1. InSb2O4Cl in P4/mmm: r2SCAN band gap E_g neglecting spin-orbit coupling (r2SCAN) 1.46 eV